First-principles data

When Be-substituted InAlP2 (P-4m2, 3.12% of In atoms replaced, dopant density 3.4×10²⁰ cm⁻³) (ordered alloy, neutral dopants in a periodic supercell, undoped r2SCAN lattice parameters, without SOC) is calculated with r2SCAN (remark: the same calculation in HSE06 missed its lab check), the hole optical mass is 0.596 mₑ and the unscreened Drude plasma energy is 0.887 eV.